Relaxed structures from a DFT study of interstitial Ni at the P core of the 30° Shockley partial in InP (F-43m)

They can include metastable forms and reference structures, such as a clean host or a free molecule. Learned potentials proposed many of the starting structures, and made any amorphous part.

The defect in the perfect supercell (In288NiP288), relaxed in r2SCAN:
577
Lattice="21.7031 -20.4618 0 21.7031 20.4618 0 0 0 16.707" pbc="T T T"
P 21.706 -17.905 0
In 24.117 -17.051 0.001
P 16.885 -14.48 0.001
P 24.121 -14.493 0
In 19.299 -13.634 0.001
In 26.533 -13.64 -0.001
P 12.057 -11.077 0.001
P 19.298 -11.078 0
In 14.47 -10.228 0.001
In 21.711 -10.228 0
P 14.47 -7.672 0
P 21.712 -7.671 0
In 9.642 -6.822 0.001
In 16.884 -6.823 0
In 24.125 -6.821 0
P 9.643 -4.266 0
P 16.883 -4.266 0
P 24.121 -4.263 0
In 4.816 -3.414 -0.001
In 12.056 -3.417 0.001
In 19.295 -3.413 0.001
P 4.817 -0.858 0
P 12.056 -0.861 0.001
P 19.294 -0.856 0.001
P 26.529 -0.853 0
P 40.994 -0.857 -0.001
P 33.744 -0.759 0.03
In 0 -0.003 0.002
In 7.229 -0.009 0
In 14.469 -0.014 0.001
In 21.705 -0.003 0
In 28.94 0.001 0.003
In 36.179 0.032 0.012
P 7.227 2.547 0
P 14.47 2.541 0.002
P 21.703 2.555 0.001
P 28.938 2.559 0.001
P 36.175 2.585 0.004
In 9.638 3.39 -0.001
In 16.882 3.391 0.007
In 24.114 3.409 0.001
In 31.343 3.426 0.003
In 38.59 3.427 0.003
P 9.634 5.945 0
P 16.884 5.946 0.012
P 24.112 5.966 0.001
P 31.346 5.982 0.001
In 12.052 6.759 0.01
In 19.291 6.811 0.002
In 26.523 6.82 0.001
In 33.759 6.829 0.001
P 12.041 9.306 0.028
P 19.291 9.368 0.007
P 26.522 9.378 0.001
In 21.7 10.226 0.002
In 28.933 10.233 0.001
P 21.694 12.784 0.001
P 28.932 12.79 0.001
In 24.106 13.637 0
P 24.107 16.195 -0.001
In 19.283 17.04 0.002
In 33.701 -3.295 0.106
In 34.976 -6.874 2.02
In 20.5 -17.05 2.088
P 20.501 -14.493 2.088
P 27.73 -14.5 2.089
In 15.677 -13.633 2.09
In 22.914 -13.641 2.087
P 15.678 -11.077 2.089
P 22.918 -11.083 2.087
P 30.139 -11.095 2.089
In 10.849 -10.228 2.09
In 18.091 -10.229 2.089
In 25.331 -10.232 2.084
P 10.85 -7.672 2.089
P 18.091 -7.673 2.089
P 25.336 -7.674 2.085
P 32.558 -7.696 2.088
In 13.263 -6.823 2.09
In 20.504 -6.821 2.089
In 27.753 -6.825 2.079
P 6.023 -4.264 2.088
P 13.263 -4.266 2.089
P 20.502 -4.264 2.089
P 27.736 -4.266 2.087
P 34.969 -4.29 2.08
In 8.436 -3.414 2.088
In 15.676 -3.418 2.089
In 22.914 -3.412 2.088
In 30.148 -3.423 2.083
In 37.372 -3.409 2.081
P 1.203 -0.856 2.09
P 8.437 -0.857 2.088
P 15.677 -0.862 2.09
P 22.911 -0.854 2.089
P 30.146 -0.859 2.09
P 37.377 -0.851 2.089
In 3.615 -0.003 2.089
In 10.85 -0.008 2.089
In 18.088 -0.009 2.092
In 25.322 -0.001 2.089
In 32.536 0.05 2.122
In 39.791 0.002 2.087
P 10.851 2.549 2.088
P 18.089 2.548 2.095
P 3.616 2.554 2.09
P 25.32 2.557 2.089
P 32.547 2.597 2.102
P 39.79 2.56 2.088
In 6.027 3.405 2.09
In 13.267 3.389 2.094
In 20.498 3.406 2.09
In 27.731 3.411 2.09
In 34.966 3.427 2.094
P 13.27 5.944 2.099
P 20.496 5.963 2.092
P 27.73 5.969 2.09
P 34.967 5.982 2.091
In 8.439 6.81 2.089
In 15.667 6.835 2.08
In 22.906 6.818 2.09
In 30.139 6.828 2.091
P 15.65 9.401 2.055
P 22.905 9.376 2.091
P 30.139 9.384 2.09
In 10.847 10.211 2.1
In 18.07 10.235 2.081
In 25.315 10.23 2.09
P 18.058 12.793 2.071
P 25.313 12.787 2.089
In 20.475 13.637 2.081
In 27.724 13.641 2.088
P 20.491 16.196 2.089
In 22.903 17.048 2.088
P 21.702 -17.905 4.177
In 24.114 -17.054 4.177
P 16.882 -14.493 4.176
P 24.115 -14.496 4.177
In 19.294 -13.641 4.176
In 26.527 -13.645 4.177
P 12.057 -11.078 4.178
P 19.297 -11.084 4.176
P 26.527 -11.087 4.177
In 14.47 -10.229 4.178
In 21.709 -10.232 4.175
In 28.938 -10.237 4.177
P 14.471 -7.672 4.178
P 21.712 -7.675 4.175
P 28.943 -7.679 4.176
In 9.641 -6.82 4.177
In 16.885 -6.824 4.178
In 24.125 -6.824 4.173
In 31.356 -6.832 4.174
P 9.643 -4.264 4.177
P 16.884 -4.268 4.177
P 24.12 -4.266 4.176
P 31.354 -4.273 4.174
P 38.576 -4.264 4.172
In 4.817 -3.413 4.177
In 12.056 -3.414 4.177
In 19.296 -3.414 4.179
In 26.532 -3.414 4.177
In 33.766 -3.424 4.173
P 4.82 -0.855 4.177
P 12.057 -0.858 4.177
P 19.294 -0.857 4.18
P 26.527 -0.856 4.177
P 33.76 -0.859 4.175
P 40.992 -0.853 4.177
In -0.003 -0.001 4.177
In 7.232 -0.004 4.177
In 14.471 -0.011 4.179
In 21.705 -0.003 4.178
In 28.938 -0.005 4.178
In 36.169 0.001 4.178
P 14.473 2.545 4.181
P 7.234 2.553 4.177
P 21.703 2.555 4.179
P 28.937 2.555 4.178
P 36.171 2.56 4.177
In 9.646 3.403 4.177
In 16.878 3.415 4.175
In 24.113 3.409 4.178
In 31.34 3.429 4.19
In 38.584 3.412 4.177
P 9.646 5.96 4.178
P 16.873 5.976 4.171
P 24.111 5.967 4.179
P 31.344 5.984 4.182
In 12.058 6.808 4.178
In 19.286 6.822 4.176
In 26.522 6.821 4.178
In 33.759 6.828 4.18
P 12.061 9.365 4.182
P 19.277 9.381 4.172
P 26.521 9.379 4.179
In 14.467 10.235 4.168
In 21.691 10.231 4.175
In 28.93 10.236 4.176
P 14.46 12.793 4.158
P 21.687 12.789 4.172
P 28.931 12.793 4.177
In 16.871 13.638 4.172
In 24.101 13.638 4.175
P 24.108 16.196 4.177
In 19.284 17.05 4.176
In 20.497 -17.052 6.265
P 20.498 -14.495 6.265
P 27.732 -14.498 6.265
In 15.676 -13.641 6.265
In 22.91 -13.643 6.265
P 15.677 -11.083 6.265
P 22.911 -11.085 6.265
P 30.145 -11.09 6.265
In 10.849 -10.226 6.265
In 18.091 -10.233 6.265
In 25.322 -10.234 6.265
P 10.85 -7.67 6.265
P 18.093 -7.676 6.265
P 25.326 -7.676 6.265
P 32.559 -7.682 6.266
In 13.263 -6.821 6.265
In 20.506 -6.825 6.265
In 27.738 -6.826 6.265
In 34.969 -6.827 6.265
P 6.023 -4.264 6.265
P 13.264 -4.265 6.265
P 20.503 -4.268 6.265
P 27.738 -4.268 6.265
P 34.968 -4.267 6.265
In 8.436 -3.413 6.265
In 15.678 -3.417 6.265
In 22.914 -3.415 6.265
In 30.15 -3.417 6.265
In 37.378 -3.411 6.265
P 1.203 -0.854 6.265
P 8.438 -0.856 6.265
P 15.679 -0.861 6.265
P 22.911 -0.857 6.265
P 30.146 -0.858 6.265
P 37.376 -0.852 6.265
In 3.614 -0.002 6.265
In 10.851 -0.006 6.265
In 18.086 0.002 6.265
In 25.321 -0.003 6.265
In 32.558 -0.006 6.265
In 39.787 0.001 6.265
P 3.616 2.555 6.265
P 10.852 2.551 6.265
P 18.083 2.562 6.265
P 25.319 2.555 6.265
P 32.554 2.556 6.265
P 39.788 2.558 6.265
In 6.028 3.406 6.265
In 13.264 3.401 6.265
In 20.495 3.411 6.265
In 27.729 3.409 6.265
In 34.964 3.413 6.265
P 13.265 5.958 6.265
P 20.491 5.97 6.265
P 27.729 5.968 6.265
P 34.966 5.97 6.265
In 8.441 6.815 6.265
In 15.672 6.823 6.265
In 22.903 6.822 6.265
In 30.134 6.836 6.265
P 15.666 9.381 6.265
P 22.897 9.38 6.265
P 30.138 9.39 6.265
In 10.854 10.222 6.265
In 18.078 10.232 6.265
In 25.31 10.231 6.265
P 18.075 12.79 6.265
P 25.308 12.788 6.265
In 20.487 13.64 6.265
In 27.721 13.641 6.265
P 20.49 16.198 6.265
In 22.902 17.05 6.265
P 14.473 2.545 8.349
In 31.34 3.429 8.34
P 31.344 5.984 8.348
P 12.061 9.365 8.349
P 21.702 -17.905 8.354
In 24.114 -17.054 8.353
P 16.882 -14.493 8.354
P 24.115 -14.496 8.353
In 19.294 -13.641 8.354
In 26.527 -13.645 8.353
P 12.057 -11.078 8.352
P 19.297 -11.084 8.354
P 26.527 -11.087 8.354
In 14.47 -10.229 8.352
In 21.709 -10.232 8.355
In 28.938 -10.237 8.353
P 14.471 -7.672 8.353
P 21.712 -7.675 8.355
P 28.943 -7.679 8.355
In 9.641 -6.82 8.353
In 16.885 -6.824 8.353
In 24.125 -6.824 8.357
In 31.356 -6.832 8.357
P 9.643 -4.264 8.354
P 16.884 -4.268 8.353
P 24.12 -4.266 8.354
P 31.354 -4.272 8.356
P 38.576 -4.264 8.358
In 4.817 -3.413 8.354
In 12.056 -3.415 8.353
In 19.296 -3.414 8.352
In 26.532 -3.414 8.353
In 33.766 -3.424 8.357
P 4.82 -0.855 8.353
P 12.057 -0.858 8.353
P 19.294 -0.857 8.35
P 26.527 -0.856 8.353
P 33.76 -0.859 8.355
P 40.992 -0.853 8.354
In -0.003 -0.001 8.353
In 7.232 -0.004 8.353
In 14.471 -0.011 8.352
In 21.705 -0.003 8.353
In 28.938 -0.005 8.353
In 36.169 0.001 8.353
P 7.234 2.553 8.353
P 21.703 2.555 8.352
P 28.937 2.555 8.352
P 36.171 2.56 8.353
In 9.646 3.403 8.354
In 16.878 3.415 8.355
In 24.113 3.409 8.353
In 38.584 3.412 8.354
P 9.646 5.96 8.353
P 16.873 5.976 8.36
P 24.111 5.967 8.352
In 12.058 6.808 8.352
In 19.286 6.822 8.355
In 26.522 6.821 8.353
In 33.759 6.828 8.351
P 19.277 9.381 8.359
P 26.521 9.379 8.352
In 14.467 10.236 8.362
In 21.691 10.231 8.356
In 28.93 10.236 8.354
P 14.46 12.793 8.373
P 21.687 12.789 8.359
P 28.931 12.792 8.353
In 16.871 13.637 8.358
In 24.101 13.638 8.355
P 24.108 16.196 8.354
In 19.284 17.05 8.354
In 20.5 -17.05 10.443
P 20.501 -14.493 10.442
P 27.73 -14.5 10.441
In 15.677 -13.633 10.44
In 22.914 -13.641 10.443
P 15.678 -11.077 10.441
P 22.918 -11.083 10.444
P 30.139 -11.095 10.441
In 10.849 -10.228 10.441
In 18.091 -10.229 10.442
In 25.331 -10.231 10.446
P 10.85 -7.672 10.441
P 18.091 -7.673 10.442
P 25.336 -7.674 10.446
P 32.558 -7.696 10.443
In 13.263 -6.823 10.441
In 20.504 -6.821 10.442
P 6.023 -4.264 10.442
P 13.263 -4.266 10.441
P 20.502 -4.264 10.441
P 27.736 -4.266 10.444
P 34.969 -4.29 10.45
In 8.436 -3.414 10.442
In 15.676 -3.418 10.441
In 22.914 -3.412 10.442
In 30.148 -3.423 10.447
In 37.372 -3.409 10.449
P 1.203 -0.856 10.441
P 8.437 -0.857 10.442
P 15.677 -0.862 10.441
P 22.911 -0.854 10.441
P 30.146 -0.858 10.441
P 37.377 -0.851 10.442
In 3.615 -0.003 10.441
In 10.85 -0.008 10.441
In 18.088 -0.009 10.439
In 25.322 -0.001 10.442
In 32.536 0.05 10.408
In 39.791 0.002 10.444
P 10.851 2.549 10.442
P 18.089 2.548 10.435
P 3.616 2.554 10.441
P 25.32 2.557 10.441
P 32.547 2.597 10.429
P 39.79 2.56 10.442
In 6.027 3.405 10.441
In 13.267 3.389 10.437
In 20.498 3.406 10.44
In 27.731 3.411 10.44
In 34.966 3.427 10.436
P 13.269 5.943 10.432
P 20.496 5.963 10.439
P 27.73 5.969 10.441
P 34.967 5.982 10.439
In 8.439 6.81 10.441
In 22.906 6.818 10.441
In 30.139 6.828 10.44
P 22.905 9.376 10.439
P 30.139 9.384 10.441
In 10.846 10.212 10.43
In 18.07 10.236 10.449
In 25.315 10.23 10.441
P 25.313 12.787 10.441
In 20.475 13.637 10.449
In 27.724 13.641 10.442
P 20.491 16.196 10.441
In 22.903 17.048 10.442
In 34.977 -6.874 10.511
In 27.753 -6.825 10.452
In 15.667 6.835 10.451
P 15.65 9.401 10.475
P 18.058 12.793 10.46
In 33.702 -3.295 12.424
P 21.706 -17.905 12.53
In 24.117 -17.051 12.53
P 16.885 -14.48 12.529
P 24.121 -14.493 12.531
In 19.299 -13.634 12.53
In 26.533 -13.64 12.531
P 12.057 -11.077 12.53
P 19.298 -11.078 12.53
P 26.542 -11.082 12.534
In 14.47 -10.228 12.53
In 21.711 -10.228 12.53
In 28.956 -10.227 12.537
P 14.47 -7.672 12.53
P 21.712 -7.671 12.53
P 28.97 -7.669 12.54
In 9.642 -6.822 12.53
In 16.884 -6.823 12.53
In 24.125 -6.821 12.531
P 9.643 -4.266 12.53
P 16.883 -4.266 12.53
P 24.121 -4.263 12.531
P 31.358 -4.289 12.536
P 38.572 -4.289 12.532
In 4.815 -3.414 12.531
In 12.056 -3.417 12.53
In 19.295 -3.413 12.53
In 26.533 -3.411 12.533
P 4.816 -0.858 12.531
P 12.056 -0.861 12.53
P 19.294 -0.856 12.53
P 26.529 -0.853 12.53
P 40.994 -0.857 12.531
P 33.744 -0.759 12.501
In 0 -0.003 12.529
In 7.229 -0.009 12.531
In 14.469 -0.014 12.529
In 21.705 -0.003 12.53
In 28.94 0.001 12.527
In 36.179 0.032 12.518
P 7.226 2.547 12.53
P 14.47 2.541 12.528
P 21.703 2.555 12.53
P 28.938 2.559 12.529
P 36.175 2.585 12.527
In 9.638 3.39 12.531
In 16.882 3.391 12.523
In 24.114 3.409 12.53
In 31.343 3.426 12.528
In 38.59 3.427 12.527
P 9.633 5.944 12.531
P 16.884 5.946 12.519
P 24.112 5.966 12.53
P 31.346 5.982 12.529
In 12.051 6.758 12.52
In 19.291 6.811 12.528
In 26.523 6.82 12.53
In 33.759 6.829 12.529
P 12.041 9.305 12.502
P 19.291 9.368 12.524
P 26.522 9.378 12.53
In 21.7 10.226 12.528
In 28.933 10.233 12.53
P 21.694 12.784 12.53
P 28.932 12.79 12.53
In 24.106 13.637 12.53
P 24.107 16.195 12.531
In 19.283 17.04 12.529
In 31.412 -6.872 12.574
In 14.429 10.198 12.596
In 16.81 13.589 12.559
P 14.367 12.794 12.703
In 20.517 -17.032 14.619
P 20.509 -14.478 14.619
P 27.743 -14.488 14.619
In 15.678 -13.633 14.619
In 22.921 -13.633 14.619
P 15.678 -11.077 14.619
P 22.92 -11.077 14.619
P 30.189 -11.062 14.619
In 10.85 -10.228 14.619
In 18.091 -10.228 14.619
In 25.333 -10.228 14.619
P 10.85 -7.672 14.619
P 18.091 -7.672 14.619
P 25.333 -7.67 14.619
P 32.758 -7.667 14.619
In 13.263 -6.822 14.619
In 20.504 -6.821 14.619
In 27.747 -6.823 14.619
In 34.966 -6.151 14.619
P 6.023 -4.266 14.619
P 13.263 -4.266 14.619
P 20.502 -4.264 14.619
P 27.744 -4.263 14.619
P 34.966 -3.755 14.619
In 8.435 -3.417 14.619
In 15.676 -3.417 14.619
In 22.913 -3.411 14.619
In 30.157 -3.409 14.619
In 37.498 -3.295 14.618
P 1.203 -0.855 14.619
P 8.435 -0.861 14.619
P 15.676 -0.861 14.619
P 22.912 -0.854 14.619
P 30.145 -0.851 14.619
P 37.412 -0.758 14.619
In 3.615 0 14.619
In 10.849 -0.014 14.619
In 18.087 -0.007 14.619
In 25.323 0 14.619
In 32.542 0.031 14.619
In 39.829 0.05 14.619
P 10.848 2.541 14.619
P 3.619 2.559 14.619
P 18.086 2.55 14.619
P 25.321 2.557 14.619
P 32.551 2.585 14.619
P 39.807 2.598 14.619
In 6.031 3.414 14.619
In 13.263 3.384 14.619
In 20.496 3.405 14.619
In 27.731 3.411 14.619
In 34.967 3.426 14.619
P 13.263 5.936 14.619
P 20.496 5.962 14.619
P 27.73 5.969 14.619
P 34.967 5.982 14.619
In 8.454 6.834 14.619
In 15.685 6.76 14.619
In 22.906 6.818 14.619
In 30.139 6.829 14.619
P 15.705 9.307 14.619
P 22.904 9.375 14.619
P 30.14 9.385 14.619
In 10.933 10.198 14.618
In 18.097 10.212 14.619
In 25.316 10.228 14.619
Ni 13.264 11.968 14.617
P 18.081 12.767 14.619
P 25.313 12.786 14.619
In 20.487 13.632 14.619
In 27.725 13.639 14.619
P 20.489 16.192 14.619
In 22.901 17.048 14.619
P 14.367 12.795 16.534
In 14.429 10.199 16.64
P 26.542 -11.082 16.704
In 28.956 -10.227 16.701
P 28.97 -7.669 16.698
In 31.412 -6.873 16.664
P 31.358 -4.289 16.701
P 38.572 -4.288 16.705
In 26.533 -3.411 16.705
In 16.81 13.59 16.679
